Simulation summary

crystal; symmetry; functional; average volume per atom [Å³ per atom]
MgHfCuZn intermetallic; No. 216; GGA-PBEsol; 16.1